First-principles data

Sc₂MgGeC (P4/mmm) / r2SCAN / volume per atom: 16.9 Å³/atom
Na₃Mn₂ScSe₆ (C2/m) / r2SCAN / volume per atom: 22.0 Å³/atom
CeIn₂PuSe₄ (P2/m) / r2SCAN+rVV10 / volume per atom: 29.9 Å³/atom
Sr₂Pt₄Al₃ (Cmce) / r2SCAN / volume per atom: 19.0 Å³/atom